{"formula": "gaseous Co(CO)(NO)(CNMe)", "case": "name: carbonyl(methyl isocyanide)(nitrosyl)cobalt", "xc": "B2GP-PLYP-D3(BJ)//ωB97X-D3(BJ)", "remark": "not checked against measurements", "AIE [eV]": 6.36, "electron affinity (vertical) [eV]": 0.17}
{"formula": "gaseous RuO3F2", "case": "name: difluorotrioxoruthenium", "xc": "B2GP-PLYP-D3(BJ)//ωB97X-D3(BJ)", "remark": "not checked against measurements; spin-contaminated", "AIE (cation rearranges) [eV]": 10.17, "electron affinity (vertical) [eV]": 4.13}
{"formula": "gaseous Y(SiH3)Cl", "case": "name: chloro(silyl)yttrium", "xc": "ωB97M-V//ωB97X-D3(BJ)", "remark": "not checked against measurements", "AIE [eV]": 6.32}
{"formula": "gaseous BiMe", "case": "name: methylbismuth", "xc": "ωB97M-V//ωB97X-D3(BJ)", "remark": "may be wrong, to judge by measurements", "AIE [eV]": 7.40}
{"formula": "gaseous c-C4F7", "case": "name: heptafluorocyclobutyl radical", "xc": "r2SCAN-D4//ωB97X-D3(BJ)", "AIE [eV]": 10.16}
{"formula": "gaseous Zn(dmp)", "case": "name: (3-dimethylaminopropyl)zinc", "xc": "ωB97M-V//ωB97X-D3(BJ)", "remark": "not checked against measurements", "AIE [eV]": 5.63}
{"formula": "gaseous AgBr", "case": "name: silver monobromide", "xc": "r2SCAN-D4//ωB97X-D3(BJ)", "remark": "not checked against measurements; includes a large, rough spin-orbit shift", "AIE [eV]": 9.41}
{"formula": "gaseous SFCl", "case": "name: chlorofluorosulfur", "xc": "r2SCAN-D4//ωB97X-D3(BJ)", "AIE [eV]": 9.43}
{"formula": "gaseous CH3NCCHC(O)CH3", "xc": "ωB97M-V//ωB97X-D3(BJ)", "remark": "not checked against measurements", "AIE [eV]": 8.07}
{"formula": "gaseous PF2Br", "case": "name: bromodifluorophosphine", "xc": "PBE0-D3(BJ)//ωB97X-D3(BJ)", "remark": "not checked against measurements", "AIE [eV]": 10.24, "EA_adiab [eV]": 0.96, "negative-ion vertical detachment energy [eV]": 3.54}
{"formula": "gaseous CF3CHF", "case": "name: 1,2,2,2-tetrafluoroethyl radical", "xc": "CCSD(T)//ωB97X-D3(BJ)", "AIE [eV]": 9.62, "EA_adiab [eV]": 1.48}
{"formula": "gaseous [CuH]2", "case": "name: copper monohydride dimer", "xc": "ωB97M-V//ωB97X-D3(BJ)", "remark": "not checked against measurements", "AIE (cation rearranges) [eV]": 7.80, "electron affinity (vertical) [eV]": 1.27, "EA_adiab [eV]": 1.34, "negative-ion vertical detachment energy [eV]": 1.42}
{"formula": "gaseous ZrI4", "case": "name: zirconium tetraiodide", "xc": "PBE0-D3(BJ)//ωB97X-D3(BJ)", "remark": "not checked against measurements", "AIE [eV]": 9.14, "EA_adiab [eV]": 2.10}
{"formula": "gaseous GaMe2(nBu)", "case": "name: butyldimethylgallium", "xc": "ωB97M-V//ωB97X-D3(BJ)", "remark": "not checked against measurements", "AIE [eV]": 7.96}
{"formula": "gaseous PH(NEtMe)", "case": "name: (ethylmethylamido)hydridophosphorus", "xc": "ωB97M-V//ωB97X-D3(BJ)", "remark": "not checked against measurements", "AIE [eV]": 6.53}
{"formula": "gaseous Zr(OH)2", "case": "name: dihydroxozirconium", "xc": "B2GP-PLYP-D3(BJ)//ωB97X-D3(BJ)", "remark": "not checked against measurements; a ground state's spin is unsure", "AIE [eV]": 6.12, "EA_adiab [eV]": 0.59}
{"formula": "gaseous SF2Cl", "case": "name: chlorodifluorosulfur", "xc": "CCSD(T)//ωB97X-D3(BJ)", "AIE [eV]": 8.05, "EA_adiab [eV]": 3.53}
{"formula": "gaseous Si2H5", "case": "name: disilanyl radical", "xc": "r2SCAN-D4//ωB97X-D3(BJ)", "AIE [eV]": 7.85}
{"formula": "gaseous CuH2", "case": "name: copper dihydride", "xc": "B2GP-PLYP-D3(BJ)//ωB97X-D3(BJ)", "remark": "not checked against measurements; the double hybrid and the other functionals disagree", "AIE (cation rearranges) [eV]": 5.95, "electron affinity (vertical) [eV]": 2.29, "EA_adiab [eV]": 3.16}
{"formula": "gaseous ZrCl2Br2", "case": "name: dibromodichlorozirconium", "xc": "PBE0-D3(BJ)//ωB97X-D3(BJ)", "remark": "not checked against measurements", "AIE [eV]": 10.31, "electron affinity (vertical) [eV]": 1.23, "EA_adiab [eV]": 1.69, "negative-ion vertical detachment energy [eV]": 2.20}
{"formula": "gaseous toluene", "xc": "r2SCAN-D4//ωB97X-D3(BJ)", "AIE [eV]": 8.52}
{"formula": "gaseous Rh(NO)", "case": "name: nitrosylrhodium", "xc": "r2SCAN-D4//ωB97X-D3(BJ)", "remark": "not checked against measurements", "AIE [eV]": 8.05, "electron affinity (vertical) [eV]": 1.03, "EA_adiab [eV]": 1.10, "negative-ion vertical detachment energy [eV]": 1.18}
{"formula": "gaseous SiClI2", "case": "name: chlorodiiodosilyl radical", "xc": "PBE0-D3(BJ)//ωB97X-D3(BJ)", "AIE [eV]": 7.47}
{"formula": "gaseous AlMeCl", "case": "name: chloro(methyl)aluminium", "xc": "PBE0-D3(BJ)//ωB97X-D3(BJ)", "AIE [eV]": 7.02}
{"formula": "gaseous ZrO2", "case": "name: zirconium dioxide", "xc": "PBE0-D3(BJ)//ωB97X-D3(BJ)", "AIE [eV]": 8.93}
{"formula": "gaseous GaH2(NHMe2)", "case": "name: (dimethylamine)dihydridogallium", "xc": "ωB97M-V//ωB97X-D3(BJ)", "remark": "not checked against measurements", "AIE [eV]": 5.34}
{"formula": "gaseous TaF4(NMe3)", "case": "name: tetrafluoro(trimethylamine)tantalum", "xc": "ωB97M-V//ωB97X-D3(BJ)", "remark": "not checked against measurements", "AIE [eV]": 6.16}
{"formula": "gaseous TiClBr3", "case": "name: tribromochlorotitanium", "xc": "CCSD(T)//ωB97X-D3(BJ)", "remark": "not checked against measurements", "AIE [eV]": 10.45}
{"formula": "gaseous H2", "case": "name: hydrogen", "xc": "r2SCAN-D4//ωB97X-D3(BJ)", "AIE [eV]": 15.20}
{"formula": "gaseous CrOCl", "case": "name: chlorooxochromium", "xc": "PBE0-D3(BJ)//ωB97X-D3(BJ)", "remark": "not checked against measurements; a ground state's spin is unsure", "AIE [eV]": 9.28}
{"formula": "gaseous MoCl2Br3", "case": "name: tribromodichloromolybdenum", "xc": "ωB97M-V//ωB97X-D3(BJ)", "remark": "not checked against measurements; a ground state's spin is unsure", "AIE [eV]": 9.23}
{"formula": "gaseous Ta(NMe2)2", "case": "name: bis(dimethylamido)tantalum", "xc": "r2SCAN-D4//ωB97X-D3(BJ)", "remark": "not checked against measurements; a ground state's spin is unsure", "AIE [eV]": 5.45}